DFT results

BLYP gives hafnium germanate (Cmmm, orthorhombic) (+3.6% [001]/[100] shear strain) (remark: without LO-TO splitting) a top optical phonon of 758 cm⁻¹.
PET-OMat-S (machine-learned potential) gives HfZr2N3 (Immm) a bulk modulus of 241 GPa.